| Compound | Symmetry | Case | Theory | Remark | Result |
|---|---|---|---|---|---|
| tetragonal (P42/nmc) HfO2 with Gd on 6.25% of the cation sites and compensating vacancies on 1.56% of the O sites | - | clamped to the polar phase's (111) plane at 0% biaxial strain, in its own lowest orientation, one quasi-random Hf30Gd2O63 cell | GGA-PBEsol | not checked against measurements; the tetragonal cell is distorted, and is tetragonal only on average | mean optical permittivity 5.10 |
| ThCr2Si2-type Co2Si2Sr | I4/mmm | r2SCAN structure | PBEsol + Boltzmann transport with a constant mean free path | not checked against measurements | transverse orbital magnetoresistance Δρ/ρ (averaged over three axes, with field times mean free path at 100 T nm) 0.60 %; transverse orbital magnetoresistance Δρ/ρ (averaged over three axes, with field times mean free path at 1000 T nm) 17 %; longitudinal orbital magnetoresistance Δρ/ρ (averaged over three axes, with field times mean free path at 100 T nm) 0.10 %; longitudinal orbital magnetoresistance Δρ/ρ (averaged over three axes, with field times mean free path at 1000 T nm) 2.5 % |
| B-O bond-breaking reaction of water with the borosilicate glass model B(OH)2-OSi(OH)3 in aqueous solution | - | 3 further explicit waters, in pure water, associative path | ωB97M-V/C-PCM//B3LYP-D4 | this method missed its lab check | Gibbs energy of the product complex relative to the separated reactants (25 °C) 13.8 kJ/mol |
| bare α-Al2O3(0001) slab | - | ordered monolayer of the thiol C11H25NS (R-SH → RS* + H*, R = 11-aminoundecyl, H* on a surface anion), 5.11 molecules per nm², 1 per cell | BEEF-vdW on rev-vdW-DF2 geometries | this kind of calculation missed its lab check; such changes were mostly too negative | change in work function on coating (the step in the vacuum level, with no band bending) 0.29 eV |
| wurtzite GaN alloyed with Ca and Zr at 25% and 25% of the cation sites, respectively | - | stress-free, one quasi-random Ga24Ca12Zr12N48 cell, single domain | r2SCAN+rVV10 | - | clamped-ion piezoelectric constant e33 -0.72 C/m²; internal-strain part of the piezoelectric constant e33 3.01 C/m²; clamped-ion elastic constant C33 306 GPa |
| m-ZrO2(-111) surface hydroxylated with 4.5 bridge-bonded OH per nm² | - | reaction O-H* + (O)2Zr(NMe2)2* → (O)3Zr(NMe2)* + HNMe2 (later ligand exchange; following O-H* + Zr(NMe2)4 → O-Zr(NMe2)3* + HNMe2 and then O-H* + O-Zr(NMe2)3* → (O)2Zr(NMe2)2* + HNMe2; the grafted Zr is bonded to four O of the surface), 1.33 nm² cell | ωB97M-V//r2SCAN+rVV10 | r2SCAN+rVV10 missed its lab check on barriers; may be largely strain | activation barrier (from an intermediate) 0.88 eV; reverse barrier (from the adsorbed products) 0.68 eV; overall barrier (largest rise from any state to a later one, desorption included) 1.90 eV |
| gaseous GaBr3(thf) | - | name: tribromo(tetrahydrofuran)gallium | ωB97X-D3(BJ) | - | shortest Ga-Br distance (center to ligand) 2.285 Å; longest Ga-Br distance (center to ligand) 2.302 Å; Ga-O distance 2.004 Å; smallest Br-Ga-Br angle 116 degrees; largest Br-Ga-Br angle 118 degrees; smallest Br-Ga-O angle 99 degrees |
| amorphous form of InGaZnO4 | - | O atom (of a hydroxyl; neighbours Ga at 1.92 Å (which has 5 O), Zn at 1.98 Å (5 O); H at 0.983 Å; 0.98 Å from the defect) at interstitial H (charge -1; as a hydroxyl; nearest metals Ga at 2.4 Å, Ga at 2.4 Å, Zn at 2.6 Å, Zn at 3.1 Å and Zn at 3.1 Å) | r²SCAN | not checked against measurements; a learned potential made the glass; metals trap two of the electrons, and in HSE06 such forms are almost never as stable as charge +1; includes a lasting rearrangement of the glass; without the cell's charged background, about 0.2 eV higher per unit of positive charge; with the core hole its sign may differ | initial-state O 1s binding-energy shift (relative to its element's mean in the defect-free film) -0.29 eV; initial-state O 1s binding-energy shift (relative to the same atom without the defect) -0.07 eV |
| O interstitial in amorphous In-Ga-Zn-O (In:Ga:Zn = 10:1:1) | - | at a site where it rests at charge 0 as a peroxide ion, with O bonded to In at 2.23 Å, In at 2.25 Å, and O bonded to Zn at 1.97 Å, In at 2.26 Å, In at 2.41 Å, Fermi level at the conduction band minimum, against ½O2 | HISS | a learned potential made the glass; not checked against measurements, and a related check on crystals missed; a single hole may be bound too weakly; one site in one model | formation energy (charge -1) 0.34 eV |
| the gas-phase dissociative ionization e⁻ + Ir(allyl)(CO)3 → Ir(CO)3⁺ + allyl + 2 e⁻ | - | - | r2SCAN-D4//ωB97X-D3(BJ) | not checked against measurements | thermochemical threshold energy at 0 K 10.58 eV |
| low quartz (silica) | - | V_O-V_Si, net spin 0 μB at charge +2 and 1 μB at charge +1, in a metastable form at charge +2 | HSE | a lower electronic state was found; it has rearranged away from the named sites; one charge is never the lowest (negative U); an unsure charge correction; such energies were too low in their lab check | vertical emission energy if radiative (electron capture at charge +2) 2.63 eV; vertical photoionization energy (hole release from charge +2) 5.19 eV |
| bare Co(0001) surface | - | C atom (bonded to 2 H, O and C) of intact adsorbed EtOH, coverage 1.19 per nm² | PBEsol ΔSCF on r2SCAN+rVV10 geometries | not checked against measurements | core-level C 1s binding-energy shift (relative to C bonded to 2 H, O and C in gaseous EtOH, after adding the adsorbate-free surface's work function) -0.84 eV |